DFT results

compound; space group; system; method; remark; result
In3GaP4; Amm2; -; GLLB-SC; -; hole mass (harmonic mean over directions) 0.218 m_e
Ta3NbO10; Pm; -; DFT (PBE); doubtful; hole mass (harmonic mean over directions) 2.130 m_e
GeSi2N4; Pm; -3% uniaxial strain along [001], other dimensions held; GFN1-xTB (tight binding); -; "hole mass (harmonic mean over directions) 1.888 m_e; energy relative to the unstrained cell 9.233 meV/atom; uniaxial stress, positive in tension -8.401 GPa"
OsSnSe; Pmn21; -; DFT (PBEsol); -; "hole mass (harmonic mean over directions) 1.013 m_e; shear modulus (Hill average) 89.08 GPa; Young's modulus (Hill average) 220.8 GPa; Poisson's ratio (Hill average) 0.239; longitudinal speed of sound in a polycrystal 4.845 km/s"